HgLaRbTe$_{3}$ (space group Cmcm)
functional: r2SCAN+rVV10
E(VB) − E(VB−1): 0.03 eV